Q: What does rVV10 give for SnPt<sub>2</sub>SSe<sub>5</sub> [P3m1, No. 156]?
A: The mean atomic volume is 23 Å³ per atom.

Q: What does HSE give for TeS [P6<sub>3</sub>/mmc, No. 194]?
A: The theoretical electronic band gap is 0.0 eV.

Q: What does GGA-PBEsol give for Si<sub>7</sub>C [Pm, No. 6]?
A: The D(E) averaged from about 0.2 eV below to about 0.2 eV above E<sub>F</sub> is 0.095 states/eV per atom.

Task: estimate the GGA-PBEsol result for Sr<sub>2</sub>MgAl<sub>2</sub>In [Cm, No. 8].
Answer: formation energy -0.3 eV atom⁻¹

Q: What does DFT-LDA give for Zr4Sc2C3 [C2/m] (remark: doubtful: it includes the strain energy of another functional's geometry)?
A: The Sc<sub>2</sub>C–Zr<sub>2</sub>C mixing energy (R-3m endmembers as reference) is -2.139 meV/atom.

Task: estimate the rMS-RPBEl result for TiIrCo<sub>2</sub> [P4/mmm, No. 123] (on the lattice of TiIrPt2).
Answer: net magnetization 0.7 Bohr magnetons per atom

Task: estimate the PBEsol0 result for GaAsSiTe [P3m1, No. 156] (on the lattice of GaAsSiSe).
Answer: theoretical electronic band gap 1.0 eV

Task: estimate the HSE result for SnSi<sub>6</sub>C [P-42m, No. 111] (-1.2% biaxial strain in the (001) plane) (remark: doubtful: the gap is so narrow that the bands may be crossed or inverted).
Answer: theoretical minimum direct band gap 0.402 eV

Q: What does SevenNet-l3i5 (machine-learned potential) give for Ti<sub>2</sub>PtNiAl<sub>2</sub> [P-6m2, No. 187]?
A: The Voigt–Reuss–Hill shear modulus is 36.95 GPa, the modulus of elasticity (Hill average) is 102.9 GPa, the C11 is 222.4 GPa, the C12 is 159.5 GPa, the C13 is 113.4 GPa and the C33 is 217.1 GPa.

Q: What does SCAN give for Al<sub>3</sub>NP<sub>2</sub> [P3m1, No. 156] (at 20 GPa)?
A: The theoretical electronic band gap is 0.3 eV.

Q: What does DFT-LDA give for RhIn2 [Fm-3m] (on the lattice of AuIn2)?
A: The wavenumber of the lowest-lying optical phonon at the Brillouin zone centre (negative if imaginary) is 117.2 cm-1.

Task: estimate the GGA-PBEsol result for La5AgS8 [I-4].
Answer: formation energy -2.0 eV atom⁻¹

Task: estimate the GGA-PBEsol result for KLiMg<sub>2</sub>As<sub>2</sub> [P4mm, No. 99].
Answer: average electron effective mass 0.17 m₀

Q: What does PET-OMat-S (machine-learned potential) give for PbGeSiN<sub>4</sub> [Imma, No. 74]?
A: The formation energy is 0.3 eV atom⁻¹.

Q: What does r²SCAN give for BaSr<sub>2</sub>Mg [P4mm, No. 99] (on the lattice of BaSr2Zn)?
A: The intrinsic resistivity at 300 K is 57 uOhm cm.

Task: estimate the HSE result for OsGe [P213].
Answer: theoretical minimum direct band gap 0.993 eV